Calculated properties

A neutral missing Ga atom (site 2 of 3) in SnGa$_{4}$Zn$_{3}$Ca$_{2}$ in P$\bar{4}$m2 (supercell size: 30 atoms) was studied in HSE12s, where its DOS near E$_{F}$ (about ±0.4 eV) equals 0.241 states/eV per atom.
Within HSEsol, an ultrathin sheet of BiTeSe$_{4}$ in P$\bar{1}$ (3-layer) is found to have a work function φ of 6.12 eV.